Computed values

## Sc2CuAuC (space group P4/mmm)
r²SCAN results
imaginary part of the interband dielectric function at 0.5 eV: 27
imaginary part of the interband dielectric function at 0.75 eV: 15
imaginary part of the interband dielectric function at 1 eV: 12
imaginary part of the interband dielectric function at 1.25 eV: 13
imaginary part of the interband dielectric function at 1.5 eV: 13
imaginary part of the interband dielectric function at 2 eV: 14

## Ba5Si3F (space group I4/mcm)
r²SCAN results
imaginary part of the interband dielectric function at 0.5 eV: 3.0
imaginary part of the interband dielectric function at 0.75 eV: 1.9
imaginary part of the interband dielectric function at 1 eV: 2.7
imaginary part of the interband dielectric function at 1.25 eV: 7.2
imaginary part of the interband dielectric function at 1.5 eV: 15
imaginary part of the interband dielectric function at 2 eV: 15

## CaAu2Zn6 (space group P4/mmm)
r²SCAN results
imaginary part of the interband dielectric function at 3 eV: 8.8
imaginary part of the interband dielectric function at 5 eV: 2.8

## BaCaAgZn (space group F-43m)
r²SCAN results
imaginary part of the interband dielectric function at 3 eV: 7.4
imaginary part of the interband dielectric function at 5 eV: 3.4

## Ca3Au2Si3 (space group Cmcm)
r²SCAN results
imaginary part of the interband dielectric function at 0.5 eV: 22
imaginary part of the interband dielectric function at 0.75 eV: 17
imaginary part of the interband dielectric function at 1 eV: 16
imaginary part of the interband dielectric function at 1.25 eV: 18
imaginary part of the interband dielectric function at 1.5 eV: 14
imaginary part of the interband dielectric function at 2 eV: 16

## Y4AgS2 (space group Cmcm)
r²SCAN results
imaginary part of the interband dielectric function at 0.5 eV: 48
imaginary part of the interband dielectric function at 0.75 eV: 29
imaginary part of the interband dielectric function at 1 eV: 28
imaginary part of the interband dielectric function at 1.25 eV: 20
imaginary part of the interband dielectric function at 1.5 eV: 15
imaginary part of the interband dielectric function at 2 eV: 8.0

## Y7S8 (space group Fm-3m)
r²SCAN results
imaginary part of the interband dielectric function at 0.5 eV: 13
imaginary part of the interband dielectric function at 0.75 eV: 8.3
imaginary part of the interband dielectric function at 1 eV: 5.0
imaginary part of the interband dielectric function at 1.25 eV: 2.4
imaginary part of the interband dielectric function at 1.5 eV: 1.3
imaginary part of the interband dielectric function at 2 eV: 1.0

## CaLaRhAu (space group Amm2)
r²SCAN results
imaginary part of the interband dielectric function at 0.5 eV: 41
imaginary part of the interband dielectric function at 0.75 eV: 17
imaginary part of the interband dielectric function at 1 eV: 24
imaginary part of the interband dielectric function at 1.25 eV: 31
imaginary part of the interband dielectric function at 1.5 eV: 23
imaginary part of the interband dielectric function at 2 eV: 19